formula  space group  system  theory  remark  result
gaseous PH2(OH)  -  name: hydroxyphosphine  binary-encounter-Bethe (BEB) theory on G0W0 levels//ωB97X-D3(BJ)  not checked against measurements  Maxwellian electron-impact ionization rate coefficient at T_e = 2 eV 1.7e-16 m³/s; Maxwellian electron-impact ionization rate coefficient at T_e = 3 eV 1.3e-15 m³/s; Maxwellian electron-impact ionization rate coefficient at T_e = 5 eV 8.6e-15 m³/s; Maxwellian electron-impact ionization rate coefficient at T_e = 10 eV 4.4e-14 m³/s
α-cristobalite SiO2(101) with 4.9 Q³ silanols/nm²  -  O atom (in C8H24N4O3Ta; bonded to H and O) of the adsorbed product of the step O-Ta(NMe2)4* + O3 → O-Ta(NMe2)3(NMeCH2-OOOH)* (earlier: Ta(NMe2)5 binds at O-H and loses NMe2 as HNMe2), adsorbed at a surface density of 0.61 × 10¹⁴ per cm²  r²SCAN ΔSCF on r²SCAN+rVV10 geometries  not checked against measurements; the product may have lower forms; less sure, as electrons probably drifted into a level that the hole pulls down  O 1s binding energy minus that of O bonded to O in gaseous O3 -2.36 eV; screening contribution to the O 1s binding energy shift vs. O bonded to O in gaseous O3 -1.59 eV
amorphous ternary oxide containing indium and zinc in a mole ratio of 5 to 1  -  In atom (neighbours O at 2.17, 2.17, 2.17, 2.18, 2.20 and 2.23 Å; nearest metal In at 3.06 Å; 3.67 Å from the defect) at an O vacancy (charge +2; the missing O was bonded to 3 In; nearest metals In at 2.3 Å, In at 2.5 Å, In at 3.0 Å, In at 3.6 Å and In at 3.7 Å)  DFT (r2SCAN)  not checked against measurements; a learned potential made the glass; includes a lasting rearrangement of the glass; without the cell's charged background, about 0.2 eV higher per unit of positive charge; with the core hole its sign may differ  initial-state In 1s core-level shift (CLS) from the mean In binding energy in the defect-free film -0.13 eV; defect-induced initial-state shift in the In 1s binding energy of the same atom -0.40 eV
ordered Hf0.5Zr0.5O2  Pc  C_O–Al_Hf center, polar orthorhombic phase, Hf and Zr in alternate (001) planes, charge +3, at a 3-fold site of O, C1 symmetry, local vibrational mode: the 3rd highest of 3  DFT (r2SCAN)  its lab check passed, but had no case like this; may lie within the host's longitudinal optical band  harmonic wavenumber 811 1/cm; harmonic frequency with ¹³C substituted for ¹²C at the defect C atom 805 1/cm
polar orthorhombic HfO2  Pca21  O_i–Zr_Hf center, charge -1, spin 1/2, about C1 symmetry, nucleus: Zr with 8 O at 2.05 to 2.32 Å, part of the defect, 4.3 Å from the atom with the most spin  PBEsol on HSE06 geometries  this charge is never the stable one; the electron may be partly the host's own; the isotropic part lacks core polarization  axial hyperfine parameter b of ⁹¹Zr (defined by A∥ = a + 2b) -5.11 MHz
an α-In2Se3-type monolayer of AlGaS2Se (S-Al-Se-Ga-S from the bottom)  -  the polar form is the one with its fourfold metal below, uniform polarization reversal at fixed lattice, starting with the fourfold metal below and sixfold above, s is the path length over all atoms  r²SCAN+rVV10  not checked against measurements  electric potential of the vacuum above relative to the vacuum below at s = 0.33 Å -1.68 V; electric potential of the vacuum above relative to the vacuum below at s = 0.72 Å -1.55 V; electric potential of the vacuum above relative to the vacuum below at s = 1.06 Å -1.39 V; electric potential of the vacuum above relative to the vacuum below at s = 1.46 Å -1.09 V; electric potential of the vacuum above relative to the vacuum below at s = 1.72 Å -0.82 V; electric potential of the vacuum above relative to the vacuum below at s = 2.07 Å -0.34 V
amorphous ternary oxide containing indium and gallium in a mole ratio of 3 to 1  -  O atom (bonded to 2 In and 1 Ga; 2.98 Å from the defect) at an O vacancy (charge +2; the missing O was bonded to 3 In; nearest metals In at 2.4 Å, In at 2.6 Å, In at 2.8 Å, In at 2.8 Å and Ga at 2.9 Å)  DFT (r2SCAN)  such values missed their lab check; a learned potential made the glass  NQCC C_Q for ¹⁷O 4.34 MHz; electric field gradient asymmetry parameter 0.34
MoP  P-6m2  Cl trapped at a vacancy of P, Cl next to 6 Mo and 2 P  DFT (r2SCAN)  not checked against measurements  binding energy E_b between the vacancy and the Cl interstitial (zero-point vibrations omitted, positive if binding is favourable) 6.57 eV; interstitial Cl–vacancy binding energy including zero-point energy (positive = attractive) 6.59 eV
amorphous oxide with a metal composition of In:Ga:Zn = 1:1:2  -  Zn atom (bonded to 4 O at 1.94 to 2.08 Å), quenched sample no. 7, free of defects  r²SCAN with semicore states  such values missed their lab check; a learned potential made the glass  ⁶⁷Zn C_Q 35.6 MHz
reaction Ti(N(CH3)2)2Cl2* → Ti(N(CH3)2)Cl2* + N(CH3)2* on Al-terminated Al3Ti(110) precovered with 17.9 Ti per nm²  -  1.4 nm² surface supercell  RPBE//rev-vdW-DF2  the surface itself rearranges; the program warned about an electronic state  change in transition-state energy from the clean surface, with both energies relative to the gas -3.40 eV
SH/H-terminated Ge(100)-(2×1) (one of each per dimer, all SH on the same side of the dimer row)  -  band of the antisymmetric Hf-N stretch of N bonded to two C and Hf (mixed with the rock of CH3 bonded to N; symmetric N-C stretch of CH3 bonded to N; one mode per cell) at the reacting site after the step S-H* + Hf(NMe2)4 → S-Hf(NMe2)3* + HNMe2, 1.3 nm² supercell  DFT (PBEsol)  not checked against measurements; the product may have lower forms; rough, from few k-points  infrared intensity per cell, sum of the two in-plane polarizations 32 km/mol
Al-doped zinc-blende Zn0.67Mg0.33O (4.17% of cation sites) with 2.08% compensating cation vacancies  -  stress-free, Zn29Mg16Al2O48 SQS supercell, one configuration  HSE06 on r²SCAN+rVV10 geometries  this method missed its lab check  calculated energy band gap (counting any defect levels) 2.8 eV
the gas-phase abstraction Al(CH3CH(CH3)O)(CH3)2 + Br → Al(CH3CH(CH3)O)(CH2)(CH3) + HBr  -  -  PW6B95-D3(BJ)//ωB97X-D3(BJ)  the same calculation in ωB97M-V missed its lab check on activation energies; the saddle lies below the separated products  enthalpic barrier at 298 K from infinitely separated reactants along the doublet reaction path 30.6 kJ/mol
amorphous In-Ga-Zn oxide (In:Ga:Zn = 1:4:1)  -  O atom (bonded to 3 Ga; 2.62 Å from the defect) at an O vacancy (charge +2; the missing O was bonded to 1 In and 2 Ga; nearest metals In at 1.8 Å, Ga at 2.2 Å, Ga at 2.5 Å, In at 3.2 Å and Ga at 3.5 Å)  HSE06 on r²SCAN geometries  such values missed their lab check; a learned potential made the glass; includes a lasting rearrangement of the glass  NQCC C_Q for ¹⁷O 6.15 MHz
beta-Si3N4  -  Bi_Si defect, charge 0, spin 1/2, about Cs symmetry, nucleus: Si with 4 N at 1.69 to 1.76 Å, 3.97 Å from the atom with the most spin  r²SCAN on HSE06 geometries  this charge is never the stable one; the isotropic part lacks core polarization  isotropic ²⁹Si hyperfine parameter A_iso 4.89 MHz; ²⁹Si dipolar hyperfine coupling T (A∥ = a_iso + 2T) -0.89 MHz
ZnTe  F-43m  under uniaxial tension along [110], all other stress components relaxed  HSE06 on r²SCAN geometries  on a coarse k-mesh that may miss the band edges  E_g at σ_max(r2SCAN) 1.18 eV
amorphous solid Ru54Si36O10  -  rapidly cooled from the melt, vibrations excluded  PBEsol + Kubo-Greenwood  the same calculation in r2SCAN missed its lab check on glasses; its elements have begun to separate, so it may depend on the cell's size; a learned potential made the glass  residual electrical resistivity 241 uOhm cm
a Ge dangling bond (backed by two Si and one Ge) near the interface of SiO2 on relaxed Si0.5Ge0.5(001)  -  1.4 Å into the Si0.5Ge0.5 from interface 1, total charge 0, reaction: Ge-H + H2O → Ge-OH + H2  r²SCAN+rVV10  one path at one site in one model; not checked against measurements  barrier for the forward reaction 1.51 eV; reverse reaction barrier 1.11 eV; reaction energy, ΔE 0.40 eV
zinc blende SiC  -  N_C–B_Si center, 3C polytype, charge 0, C3v symmetry, atom: the defect's B, with 3 C as neighbours  RPBE at r²SCAN's lattice  -  ω_E (stiffest axis, all other atoms clamped) 732 1/cm
TS2, oxidation of In-Sb by H2O2 in water, cluster InCl2(H2O)-SbH2 (model of InSb)  -  3 further explicit waters, etchant at 1 mol/L, multistep oxidation; at this point: Sb-O forms, In-Sb breaks and O-O breaks  B3LYP-D4/C-PCM  -  distance between the central In and the leaving Sb 2.906 Å; magnitude of the unstable-mode frequency 485 1/cm
two-layer ZrSSe on HfSe2 heterostructure in the AbC CaB stacking, with S-Zr-Se sequence from the bottom in the top layer  -  registry given bottom first, anions in caps, strained to a shared lattice constant a  DFT-LDA  not checked against measurements; rough, as the gap is nearly or fully closed  bilayer energy minus that of the AbC AbC stacking sequence 76.23 meV per unit cell; interlayer separation measured between the facing planes of atoms 3.399 Å; electrostatic potential jump from the vacuum below to the vacuum above -146.2 mV
otherwise clean AlSb(110)  -  reaction H2(g) + CH3* → H* + CH4(g) (exchange with a surface group; the molecule's H atom bonds to the surface group's C atom, and the rest of the molecule stays on the surface) at a surface Al atom, a neighbouring Sb bears H, 1.61 nm² cell  ωB97M-V//r²SCAN+rVV10  not checked against measurements  transition-state energy relative to the adsorbed state 1.58 eV; E_TS − E(separated reactants) 1.44 eV; E_a,rev (from adsorbed products) 1.58 eV; overall activation energy, largest rise from any state to a later one, with desorption included 1.58 eV
the aqueous cleavage of the Si-O bond of SiF3-OSi(OH)3 (a cluster model of SiO2) by acid hydrolysis with H3O⁺  -  4 further explicit waters, etchant at 1 mol/L, associative path  PBE0-D3(BJ)/SMD//B3LYP-D4  this method missed its lab check; the change with temperature is unreliable; probably too high, as the hydronium must stay beside the bond  common logarithm of the transition-state theory (TST) rate per bond per second in 1 molar etchant at 80 °C 3.8; common logarithm of the transition-state theory (TST) rate per bond per second in 1 molar etchant at 160 °C 3.4
hydroxylated hexagonal La2O3(0001) (10.0 OH nm⁻²)  -  reaction O-H* + SiH3(NiPr2) → O-SiH3* + HNiPr2 (first ligand exchange), surface cell area 1.20 nm²  r²SCAN+rVV10  this method missed its lab check on barriers; a higher saddle may lie on the way  transition-state energy relative to the adsorbed state 0.20 eV; E_TS − E(separated reactants) -0.68 eV; E_a,rev (from adsorbed products) 0.87 eV; overall activation energy, largest rise from any state to a later one, with desorption included 0.41 eV
h-BN  P63/mmc  H_i–Be_B center, at the measured lattice, charge 0, Cs symmetry, atom: the defect's H, with 1 N as neighbours  DFT (r2SCAN)  -  ω_E (stiffest axis, all other atoms clamped) 3199 1/cm; Einstein wavenumber along the intermediate principal axis (all other atoms fixed) 1073 1/cm; ν̃_E (softest axis, all other atoms fixed) 862 1/cm
protolysis transition state (TaBr5 + CH3CH(CH3)OH → Ta(CH3CH(CH3)O)Br4 + HBr, gas phase)  -  reaction path with 2S+1 = 1  ωB97X-D3(BJ)  -  abs(ν_imag) 710 1/cm; Hirshfeld charge of the first reactant fragment -0.07 e
gaseous NiHBr  -  name: bromohydridonickel  binary-encounter-Bethe (BEB) theory on G0W0 levels//ωB97X-D3(BJ)  not checked against measurements  maximum total electron ionization cross section σ_max 7.96 Å²; electron energy at the ionization cross section maximum 73 eV
rhombohedral BaTiO3  -  Au_Ba defect, μ_i = μ_i(pure element) for every species  rev-vdW-DF2 with HSE06 band edges  not checked against measurements  formation energy (E_F = E_g/2) 8.53 eV; lowest-formation-energy charge state at midgap -1 e
α-Al2O3  -  H_i–Zr_Al center, ground-state structure at each charge state q  DFT (r2SCAN)  the pair may not be bound; not checked against measurements  V_rel (q = +2, E_F = VBM) 17.0 Å^3; relaxation volume in charge state +2 with the Fermi level at the conduction band minimum 32.9 Å^3; slope of defect formation energy vs. (001) biaxial tensile strain, charge state +2, Fermi level at VBM -163 meV/%; strain sensitivity of the defect formation energy under [100] uniaxial tensile stress, signed minimum over orientations (q = +2, Fermi level at VBM) -85 meV/%; max ∂E_form/∂ε for [100] uniaxial stress, tension positive, maximum taken over orientations, charge state q = +2, ε_F = VBM -7 meV/%
single Bi adatom at a close-packed step on vicinal Nb(110)  -  -  RPBE  the same calculation in r2SCAN+rVV10 missed its lab check on barriers; the slab's magnetism may be an artefact  activation energy for adatom hopping on the upper terrace 0.233 eV; migration barrier along the step bottom, by hopping 0.428 eV; step-down diffusion barrier via the hopping mechanism, relative to the upper-edge site 0.850 eV; E_ES (hopping), descent saddle relative to terrace saddle 0.647 eV; interlayer diffusion barrier by the exchange (push-out) mechanism, from the upper step edge 0.818 eV; ESB for descent by exchange (descent transition state relative to terrace transition state) 0.614 eV
Rh  Fm-3m  free-standing 1.67 nm diameter [110] nanowire, 43 atoms per repeat, 300 K, current along the wire  RPBE on rescaled r²SCAN geometries  not checked against measurements; functionals differ widely on its moments  ballistic conductance at E − E_F = -0.2 eV 46.6 G₀; ballistic conductance at E − E_F = -0.1 eV 45.9 G₀; ballistic conductance at E − E_F = +0.1 eV 44.3 G₀; ballistic conductance at E − E_F = +0.2 eV 45.0 G₀
Hf solute at the bcc Mo Σ5 (001) twist grain boundary  -  substitutional at the most compressed Mo site, one solute per 0.99 nm²  DFT (r2SCAN)  this method missed its lab check  solute binding energy relative to a substitutional site in bulk Mo, negative if bound 0.38 eV